Computed values

compound & space group & system & method & remark & result \\
\hline
GeSi2 & P3m1, trigonal & In incorporated on the Ge sublattice (site 2 of 2), 1 of 8 replaced & PBE & - & a 3.944 angstrom; c-axis length 9.718 angstrom; ⟨d⟩ from the doped site to its 4 NNs 2.550 angstrom; relative variation of the volume per atom 2.003 % \\
Bi3SbTe6 & Pm, monoclinic & two-dimensional structure, 2-layer slab & HSE06 & - & calculated band gap 0.8 eV \\
TiHfGe2Si2 & C2, monoclinic & (100) facet, 8.7 Å slab & PW91 & doubtful: it includes the strain energy of another functional's geometry & surface energy σ 1.5 J/m² \\
AgMo & P2_1/m, monoclinic & Ti incorporated on the Mo sublattice, 1 of 16 replaced & r2SCAN & doubtful: it includes the strain energy of another functional's geometry & substitutional energy -0.7 eV \\